Simulation summary

Formula & Symmetry & Case & Functional & Remark & Cleavage energy [J/m²] \\
\hline
Sb$_{2}$S$_{3}$ (antimony trisulfide) & P2$_{1}$/c & 2D slab, 2 layers & r²SCAN+D3(BJ) & - & 0.4 \\
ZrSnS$_{4}$ & C2/m & 2D slab, 2 layers & rVV10 & - & 0.4 \\
TaTe$_{2}$ (tantalum ditelluride) & P$\bar{6}$m2 & 2D slab, 4 layers & rVV10 & doubtful & 0.5 \\
ScGeTe$_{3}$ & P2$_{1}$/m & 2D slab, 1 layer & rVV10 & - & 0.4 \\
ordered SnS$_{0.5}$Se$_{1.5}$ & Cm & 2D slab, 2 layers & r²SCAN+D3(BJ) & - & 0.3 \\
Ge$_{3}$Te$_{4}$ & R$\bar{3}$m & 2D slab, 1 layer & r²SCAN+rVV10 & doubtful & 0.4 \\
BiSb$_{3}$Se$_{4}$Te$_{2}$ & Cm & 2D slab, 2 layers & r²SCAN+D3(BJ) & - & 0.3 \\
β-technetium trichloride & - & 2D slab, 1 layer & rVV10 & - & 0.3 \\